Simulation summary

O on As's site with added H near the interface of Al2O3 on As-terminated In0.5Ga0.5As(001), 4.4 Å into the In0.5Ga0.5As from interface 1, the upper As-terminated (001) face of In0.5Ga0.5As against Al2O3 by r2SCAN meta-GGA (remark: one site in one model; shallow levels aren't counted) -> stable charge across the gap of In0.5Ga0.5As 0.00 e